First-principles data

Compound & System & Method & Remark & Result \\
\hline
Ta$_{0.6}$Ga$_{0.4}$O$_{2.1}$/4H-SiC & - & r2SCAN with hybrid band edges & a learned potential made the glass; this method failed a lab check: barrier for electrons & CBO (insulator minus the semiconductor) 0.476 eV \\
La$_{0.6}$Hf$_{0.4}$O$_{1.7}$/gallium nitride & - & r2SCAN with hybrid band edges & a learned potential made the glass; this method failed a lab check: barrier for electrons & CBO (insulator minus the semiconductor) 1.773 eV \\
nickel(111)/Zr-terminated strontium zirconate (101) (orthorhombic perovskite type) & - & r2SCAN+rVV10 with HSE06 band edges & - & n-type SBH 2.37 eV \\
hexagonal terbium(0001) contact to orthorhombic Sr$_2$PdO$_3$(001) & - & r2SCAN+rVV10 with HSE06 band edges & this method failed a lab check: a barrier's change between two metals on one substrate; 4f levels left out & n-type SBH 0.92 eV; p-type SBH 1.11 eV \\
hexagonal tungsten carbide (10-11) contact to trigonal CaCd$_2$As$_2$(0001) & - & r2SCAN+rVV10 with HSE06 band edges & this method failed a lab check: a barrier's change between two metals on one substrate & n-type SBH 0.23 eV; p-type SBH 0.68 eV \\
AlGaN$_2$(0001) with a ScPd overlayer & - & r2SCAN with HSE06 band edges & this method failed its lab check & n-type SBH 2.27 eV; p-type SBH 1.91 eV \\
I4/mmm Pt2Si(112) on F-43m ZnSe(110) & - & r2SCAN+rVV10 with HSE06 band edges & this method failed a lab check: a barrier's change between two metals on one substrate & n-type SBH 1.00 eV; p-type SBH 1.35 eV \\
tetragonal molybdenum dioxide (100) contact to cubic germanium(100) & - & r2SCAN+rVV10 with HSE06 band edges & this method failed a lab check: a barrier's change between two metals on one substrate & n-type SBH 0.87 eV; p-type SBH -0.20 eV \\
boron arsenide (110) with a rhodium silicide overlayer & - & r2SCAN with HSE06 band edges & this method failed a lab check: a barrier's change between two contacts on one III–V crystal; this method failed a lab check: a barrier's change between two nitrides or other such compounds on Si or Ge & n-type SBH 1.57 eV; p-type SBH 0.19 eV \\
B$_{0.9}$Al$_{0.1}$O$_{1.29}$N$_{0.14}$/gallium nitride & - & r2SCAN with hybrid band edges & a learned potential made the glass; this method failed a lab check: barrier for electrons & CBO (insulator minus the semiconductor) 4.686 eV \\
antifluorite dirhodium phosphide (100) contact to cubic indium phosphide (100) & - & r2SCAN+rVV10 with HSE06 band edges & this method failed a lab check: a barrier's change between two metals on one substrate & n-type SBH 0.50 eV; p-type SBH 0.88 eV \\
yttrium(0001)/scandium oxide (110) (bixbyite type) & - & r2SCAN+rVV10 with HSE06 band edges & - & n-type SBH 1.02 eV \\
zinc oxide (10-10) with a ScGa$_2$ overlayer & - & r2SCAN with HSE06 band edges & this method failed its lab check & n-type SBH -0.31 eV; p-type SBH 2.81 eV \\
silicon(110) with a FeZn$_{13}$ overlayer & - & r2SCAN with HSE06 band edges & this method failed its lab check & n-type SBH 0.42 eV; p-type SBH 0.70 eV \\
tetragonal Ti$_5$Si$_4$(001) contact to wurtzite-stannite Cu$_2$MgSiSe$_4$(110) & - & r2SCAN+rVV10 with HSE06 band edges & this method failed a lab check: a barrier's change between two metals on one substrate & n-type SBH 0.95 eV; p-type SBH 1.17 eV \\
VPd3 on SiGe(110) & - & r2SCAN with HSE06 band edges & this method failed its lab check & n-type SBH 0.80 eV; p-type SBH 0.23 eV \\
C49-TiSi2 on BeTe(110) & - & r2SCAN with HSE06 band edges & this method failed a lab check: a barrier's change between two contacts on one III–V crystal; this method failed a lab check: a barrier's change between two nitrides or other such compounds on Si or Ge & n-type SBH 1.64 eV; p-type SBH 0.76 eV \\
1L-GaS contacted by nickel(100) & - & r2SCAN+rVV10 with HSE06 band edges & this method failed a lab check: a barrier's change between two contacts, against spectra & n-type SBH 0.857 eV; p-type SBH 2.417 eV \\
aluminum nitride (000-1) with a lead overlayer & - & r2SCAN with HSE06 band edges & this method failed its lab check & n-type SBH 3.66 eV; p-type SBH 1.94 eV \\
tetragonal tantalum phosphide (001) contact to cubic cadmium telluride (100) & - & r2SCAN+rVV10 with HSE06 band edges & this method failed a lab check: a barrier's change between two metals on one substrate & n-type SBH 0.01 eV; p-type SBH 1.29 eV \\
aluminum nitride (0001) with a ScRh overlayer & - & r2SCAN with HSE06 band edges & this method failed its lab check & n-type SBH 2.74 eV; p-type SBH 2.86 eV \\
strontium titanate/1L-WS$_2$ & - & r2SCAN with hybrid band edges & a learned potential made the glass; this method failed its lab check & CBO (insulator minus the semiconductor) 2.744 eV; VBO (barrier for holes from the semiconductor into the insulator) 0.913 eV \\
c-BN(110) with an iron overlayer & - & r2SCAN with HSE06 band edges & this method failed its lab check & n-type SBH 2.85 eV; p-type SBH 2.93 eV \\
MoRh3 on ZnSe(001) & - & r2SCAN with HSE06 band edges & this method failed its lab check & n-type SBH 1.60 eV; p-type SBH 0.69 eV \\
HfAl3 on SiGe(001) & - & r2SCAN with HSE06 band edges & this method failed its lab check & n-type SBH 0.39 eV; p-type SBH 0.64 eV \\
silicon(111) with a niobium diboride overlayer & - & r2SCAN with HSE06 band edges & this method failed its lab check & n-type SBH 0.62 eV; p-type SBH 0.50 eV \\
Ga$_{0.9}$Sc$_{0.1}$O$_{1.5}$/gallium nitride & - & r2SCAN with hybrid band edges & a learned potential made the glass; this method failed a lab check: barrier for electrons & CBO (insulator minus the semiconductor) 0.612 eV \\
Ta$_{0.8}$Zr$_{0.2}$O$_{2.4}$/SiGe$_3$ & - & r2SCAN with hybrid band edges & a learned potential made the glass; this method failed its lab check & CBO (insulator minus the semiconductor) 1.253 eV; VBO (barrier for holes from the semiconductor into the insulator) 3.492 eV \\
boron phosphide (110) with a lithium overlayer & - & r2SCAN with HSE06 band edges & this method failed a lab check: a barrier's change between two contacts on one III–V crystal; this method failed a lab check: a barrier's change between two nitrides or other such compounds on Si or Ge & n-type SBH 1.15 eV; p-type SBH 0.79 eV \\
gallium nitride (10-10) with a Zr$_2$Ni overlayer & - & r2SCAN with HSE06 band edges & this method failed its lab check & n-type SBH 0.71 eV; p-type SBH 2.44 eV \\
Ag(110) contact on GaAs(110) with As replaced by Se at the interface & 2.2 × 10¹⁴ atoms per square centimeter & HSE06 & a lone dopant may differ; an idealized interface; the same calculation in r2SCAN failed its lab check on Si and Ge & electron Schottky barrier height 0.79 eV; φ$_B$,p 0.56 eV \\
Ca on CdS(10-10) & - & r2SCAN with HSE06 band edges & this method failed a lab check: a barrier's change between two contacts on one III–V crystal; this method failed a lab check: a barrier's change between two nitrides or other such compounds on Si or Ge & n-type SBH -0.26 eV; p-type SBH 2.42 eV \\